Computed values

| formula | space group | method | result |
|---|---|---|---|
| CeBiNSe2 | P4/nmm | r2SCAN+rVV10 | layer exfoliation energy 33.6 meV/Å²; exfoliation energy 55 meV atom⁻¹; ionization potential (IP) of the isolated layer 5.24 eV; electron affinity of an isolated layer 4.23 eV |
| trigonal CuTa<sub>2</sub>S<sub>4</sub> | P3m1, #156 | r2SCAN+rVV10 | layer exfoliation energy 24.6 meV/Å²; exfoliation energy 34 meV atom⁻¹; exfoliation energy E<sub>exf</sub> referenced to a more stable stacking sequence 25.9 meV/Å²; single-layer electronic density of states at the Fermi energy 0.31 per eV per atom; vacuum level difference between the two sides of the monolayer 0.07 eV |
| InGaF4 | C2/c | r2SCAN+rVV10 | layer exfoliation energy 7.1 meV/Å²; exfoliation energy 22 meV atom⁻¹; exfoliation energy E<sub>exf</sub> referenced to a more stable stacking sequence 11.4 meV/Å²; ionization potential (IP) of the isolated layer 6.36 eV; electron affinity of an isolated layer 2.48 eV |
| orthorhombic AuAlSe<sub>2</sub> | Ibam, #72 | r2SCAN+rVV10 | layer exfoliation energy 20.8 meV/Å²; exfoliation energy 106 meV atom⁻¹; ionization potential (IP) of the isolated layer 5.23 eV |
| rhombohedral BaSrCuZn | R3m, #160 | r2SCAN+rVV10 | layer exfoliation energy 37.2 meV/Å²; exfoliation energy 157 meV atom⁻¹; exfoliation energy E<sub>exf</sub> referenced to a more stable stacking sequence 37.6 meV/Å²; single-layer electronic density of states at the Fermi energy 0.81 per eV per atom; vacuum level difference between the two sides of the monolayer 0.07 eV |
| WTe2 | P-6m2 | r2SCAN+rVV10 | layer exfoliation energy 20.3 meV/Å²; exfoliation energy 74 meV atom⁻¹; exfoliation energy E<sub>exf</sub> referenced to a more stable stacking sequence 22.2 meV/Å²; ionization potential (IP) of the isolated layer 4.88 eV |
| rhombohedral BaSrZn<sub>2</sub> | R3m, #160 | r2SCAN+rVV10 | layer exfoliation energy 30.7 meV/Å²; exfoliation energy 138 meV atom⁻¹; single-layer electronic density of states at the Fermi energy 0.60 per eV per atom; vacuum level difference between the two sides of the monolayer 0.08 eV; vertical distance between the top and bottom atoms of a layer 4.03 Å |
| monoclinic PdInTe<sub>4</sub> | C2/m, #12 | r2SCAN+rVV10 | layer exfoliation energy 32.3 meV/Å²; exfoliation energy 163 meV atom⁻¹; exfoliation energy without layer relaxation 45.1 meV/Å²; exfoliation energy E<sub>exf</sub> referenced to a more stable stacking sequence 36.3 meV/Å²; single-layer electronic density of states at the Fermi energy 0.22 per eV per atom |
| monoclinic CH<sub>3</sub>O<sub>3</sub>PSn | P2<sub>1</sub>/c, #14 | r2SCAN+rVV10 | layer exfoliation energy 12.7 meV/Å²; exfoliation energy 21 meV atom⁻¹; ionization potential (IP) of the isolated layer 5.82 eV; electron affinity of an isolated layer 1.59 eV |
| rhombohedral VSeS | R-3m, #166 | r2SCAN+rVV10 | layer exfoliation energy 22.6 meV/Å²; exfoliation energy 72 meV atom⁻¹; exfoliation energy E<sub>exf</sub> referenced to a more stable stacking sequence 22.9 meV/Å²; single-layer electronic density of states at the Fermi energy 0.24 per eV per atom; energy overlap between the valence and conduction bands of a single layer 0.33 eV |
| ScPS4 | P21/c | r2SCAN+rVV10 | layer exfoliation energy 15.3 meV/Å²; exfoliation energy 49 meV atom⁻¹; ionization potential (IP) of the isolated layer 6.68 eV; electron affinity of an isolated layer 4.50 eV; vertical distance between the top and bottom atoms of a layer 4.97 Å |
| rhombohedral Zr<sub>3</sub>SbSe<sub>8</sub> | R-3m, #166 | r2SCAN+rVV10 | layer exfoliation energy 16.6 meV/Å²; exfoliation energy 71 meV atom⁻¹; exfoliation energy E<sub>exf</sub> referenced to a more stable stacking sequence 17.9 meV/Å²; single-layer electronic density of states at the Fermi energy 0.16 per eV per atom; Φ<sub>monolayer</sub> 5.89 eV |